Calculated properties

| formula | space group | theory | anisotropy constant K [MJ/m³] | anisotropy energy E<sub>ani</sub> [meV per magnetic atom] | spin contribution to the magnetization [T] |
|---|---|---|---|---|---|
| K<sub>2</sub>MnCr<sub>2</sub>S<sub>6</sub> | C2/m, #12 | r²SCAN + spin-orbit coupling | 0.0037 | 0.0018 | 0.44 |